DFT results

* Co₂Pt₃Cu₇ (Cmmm): r2SCAN+rVV10 density of states within about 0.4 eV of the Fermi level 0.506 states/eV per atom, spin polarisation near the Fermi level -37.33 %, largest spin moment on one atom 2.111 μB
* Zr₆Ni₂LiCu₃Al₆ (P6̄): r2SCAN density of states within about 0.4 eV of the Fermi level 0.532 states/eV per atom, energy of mixing from Zr3NiCu2Al3 and Zr3NiLi2Al3 in the P-62m structure 2.999 meV/atom
* Ta₂WS₅Se (Cm): r2SCAN+D3(BJ) density of states within about 0.4 eV of the Fermi level 0.521 states/eV per atom
* Hf₄Ti₂Al₃C₃ (C2/c), neutral Al on the Ti site (Al_Ti), 24-atom cell: r2SCAN density of states within about 0.4 eV of the Fermi level 0.360 states/eV per atom
* Nb₁₁W₅ (Pm3̄m), neutral C interstitial defect (Cᵢ), 32-atom cell: r2SCAN density of states within about 0.4 eV of the Fermi level 0.855 states/eV per atom
* MoCuAl₂ (P4/mmm), In substituting for Al (In_Al), 12.5% In: LDA density of states within about 0.4 eV of the Fermi level 0.569 states/eV per atom, net spin moment of the cell 0.000 μB, largest spin moment on one atom 0.000 μB
* ordered HfS₁.₂₅Se₀.₅Te₀.₂₅ (Cm), neutral vacant S site (Vac_S) (site 2 of 5), 24-atom cell: OFR2 density of states within about 0.4 eV of the Fermi level 0.312 states/eV per atom
* Zr₁₀Ga₃Bi₃ (P6̄2m), neutral vacant Bi site (Vac_Bi), 32-atom cell: r2SCAN density of states within about 0.4 eV of the Fermi level 0.717 states/eV per atom